Computed values

compound; system; functional; remark; atoms-in-molecules (AIM) charge on Hf in the ground state [e]; Bader charge on Hf in the core-hole state, including the charge of the hole [e]
hydroxylated monoclinic HfO2 (001) facet with 7.6 μ-OH groups per nm²; "surface Hf atom (bonded to 6 O, and to F of the adsorbate; 1.2 Å below the adsorbate-free surface's top heavy atom) beside intact adsorbed hexafluoroacetylacetone (enol), surface coverage 0.95 nm⁻²"; r2SCAN on r2SCAN+rVV10 geometries; at best metastable, as a reacted form is lower; 2.65; 2.80